Simulation summary

crystal & space group & method & result \\
\hline
Ti2BaO5 & Pmmn & r2SCAN & calculated least direct gap 3.62 eV \\
CrSrO2 & Amm2 & r2SCAN & net moment 0.00 μB per atom \\
Be2ZnN2 & R-3m & HSE06 & calculated least direct gap 2.88 eV; density 4.17 g/cm³ \\
Th4Gd2O11 & Cm & r2SCAN & volume 15.2 Å³ per atom \\